With DFT-HSE06, we obtain for a CsNaMgO₂(110) slab (space group C2/c, No. 15) (film thickness 10.0 Å) an ionization energy of 3.0 eV.
With DFT-r2SCAN, we obtain for the neutral point defect V_{Se} (site 1 of 5) in a sheet of InGa₅TeSe₅ (36-atom simulation cell) (remark: doubtful) an ionization energy of 5.5 eV.